Simulation summary

pristine Pt(111), surface Pt atom (bonded to 9 Pt, and to Cl and Hf of the adsorbate; 0.1 Å above the adsorbate-free surface's top heavy atom) beside intact adsorbed HfCl4, coverage 0.94 per nm² | PBEsol ΔSCF on r²SCAN+rVV10 geometries (remark: its lab check passed, but had no case like this) | Pt 4f7/2 BE (vs. EF, one-point calibration to experiment): 70.95 eV | ΔBE(Pt 4f7/2) vs. the substrate peak: -0.11 eV